CuBiHfS4 [Imma], Ta substituting for Hf, 1 in 4 by HSE06 (remark: doubtful) -> net spin magnetization integrated over the cell 0.249 Bohr magnetons, largest single-site spin moment (m_max) 0.135 Bohr magnetons